Ba2OTe (P4/nmm), P substituting for O, 1 in 8
functional: SevenNet-0 (machine-learned potential)
substitution energy: 4.80 eV